Calculated properties

Formula & System & Theory & Result \\
\hline
CH3N(CH3)CH2C(CH3)O adsorbed on Al/Cu-terminated θ-CuAl2 (101) slab & - & rev-vdW-DF2 & smallest bond length between C of the adsorbate and Cu of the surface 2.01 Å; smallest bond length between C of the adsorbate and Al of the surface 2.51 Å; smallest bond length between O of the adsorbate and Al of the surface 1.87 Å; smallest bond length between N of the adsorbate and Al of the surface 2.08 Å; longest C-C bond length in the adsorbate 1.52 Å; C–O bond distance in the adsorbate 1.50 Å \\
C2H4 adsorbed on bare Cu(100) & coverage 0.99 per nm², intact & rev-vdW-DF2 & shortest C_ads–Cu_surf bond distance 2.23 Å \\